Simulation summary

Calculations on B4 Co3 Ir3 Sc2 (P6/mmm) ((1,1) superlattice) with LDA (VWN) yield a density of states within about 0.4 eV of the Fermi energy of 0.592 states/eV per atom and a maximum local spin moment of 0.000 μ_B.
Calculations on rock-salt InAs (Fm-3m) with SOGGA yield a density of states within about 0.4 eV of the Fermi energy of 0.510 states/eV per atom, an arithmetic mean of the Voigt and Reuss shear moduli of 28.94 GPa, an E_Hill of 77.08 GPa, an elastic stiffness c11 of 162.5 GPa, an elastic stiffness c12 of 33.23 GPa and an elastic stiffness c44 of 15.75 GPa. Experimentally, InAs (F-43m) has a Young's modulus of 74 GPa. Experimentally, InAs (zincblende, F-43m) has a shear modulus of 31.4 GPa (isotropic polycrystal average).
With MS2, we obtain for ditungsten boride (W2B) (Pbcn) a density of states within about 0.4 eV of the Fermi energy of 0.411 states/eV per atom.
Calculations on Cu1 Fe1 Pd2 (P4/mmm) with v2-sregTM yield a density of states within about 0.4 eV of the Fermi energy of 0.632 states/eV per atom, a spin polarization near the Fermi level of -47.44 % and a maximum local spin moment of 3.035 μ_B.